DFT results

formula & space group & functional & remark & result \\
\hline
Ca3Y9Al18CrSiO48 & P1, triclinic & r²SCAN+U & - & average Bader volume per Ca atom 10.9 Å³; average Bader volume per Y atom 11.8 Å³; average Bader volume per Al atom 3.4 Å³; average Bader volume per Cr atom 6.3 Å³; average Bader volume per Si atom 2.8 Å³; average Bader volume per O atom 13.7 Å³ \\
Sr5Sn2Bi6 & Pbam, orthorhombic & r²SCAN+rVV10 & - & nearest-neighbour bond length d(Sn–Bi) 2.94 Å; nearest-neighbour bond length d(Sr–Bi) 3.39 Å \\
CeAc3O6 & R-3, rhombohedral & r²SCAN+U shifted to the HSE06 gap & - & long-wavelength refractive index 1.90; high-frequency dielectric constant 3.62; n(589 nm) 1.94; long-wavelength birefringence 0.002; birefringence at 589 nm 0.007; photon energy hν at the 1 per micron onset of direct absorption 3.33 eV \\
Sr6PdAu5 & Cmmm, orthorhombic & r²SCAN & - & ε″ (interband, 0.5 eV) 9.7; ε″ (interband, 0.75 eV) 4.4; ε″ (interband, 1 eV) 3.8; ε″ (interband, 1.25 eV) 3.6; ε″ (interband, 1.5 eV) 4.4; ε″ (interband, 2 eV) 8.9 \\
WN2 (tungsten dinitride) & Fd-3m, cubic & r²SCAN & - & n-type DOS effective mass 0.37 mₑ; Nc at 300 K 5.6e+18 cm^-3; spacing of the two lowest CBs 0.00 eV; hole effective mass mp* 0.43 mₑ; hole DOS mass mdh 4.1 mₑ; effective density of states in the valence band at 300 K 2.1e+20 cm^-3 \\
TaNb2Ir3 & P4/mmm, tetragonal & r²SCAN & - & DOS at EF with SOC 0.74 per eV per atom; cohesive energy including spin-orbit coupling 7.17 eV/atom \\
Np2CmO6 & P-3m1, trigonal & r²SCAN & - & enthalpy of formation -3.55 eV/atom \\
Y2IrPdGa4 & Amm2, orthorhombic & r²SCAN & - & 4d-projected electron count per Y site in the occupied bands 2.0; DOS-weighted average of E − EF over occupied Y 4d states -2.57 eV; 5d-projected electron count per Ir site in the occupied bands 8.0; DOS-weighted average of E − EF over occupied Ir 5d states -2.59 eV; 4d-projected electron count per Pd site in the occupied bands 9.2; DOS-weighted average of E − EF over occupied Pd 4d states -3.60 eV \\
Zr4CoRh & I422 & r²SCAN & - & enthalpy of formation -0.37 eV/atom \\
Ca2ScAlSe5 & Cmc2_1, orthorhombic & r²SCAN & - & n-type DOS effective mass 0.80 mₑ; Nc at 300 K 1.8e+19 cm^-3; spacing of the two lowest CBs 0.28 eV; hole effective mass mp* 1.1 mₑ; hole DOS mass mdh 1.1 mₑ; effective density of states in the valence band at 300 K 2.7e+19 cm^-3 \\
CsPmSnS3 & P2_1/m, monoclinic & HSE & 4f levels left out & calculated bandgap 1.75 eV \\
Mg2Pd3Al2 & R-3m & r²SCAN & - & ⟨q_Bader⟩(Mg) 1.58 e; ⟨q_Bader⟩(Pd) -2.07 e; ⟨q_Bader⟩(Al) 1.52 e \\
Ag2PbZrF8 & Pmmm, orthorhombic & HSE & - & calculated minimum direct band gap 4.90 eV; calculated band gap with SOC 4.58 eV; calculated minimum direct band gap with spin-orbit coupling 4.76 eV \\
IrCuZn2 & I4/mmm, tetragonal & r²SCAN & - & average volume per atom 13.1 Å^3/atom \\
NaSrCrO4 & P2_1/m, monoclinic & r²SCAN+U & - & average Bader volume per Na atom 8.7 Å³; average Bader volume per Sr atom 17.3 Å³; average Bader volume per Cr atom 7.5 Å³; average Bader volume per O atom 17.4 Å³ \\
Ba2Cu6As5 & I4/mmm, tetragonal & r²SCAN & - & ρ × λ (worst axis) 40.5 ×10⁻¹⁶ Ω m² \\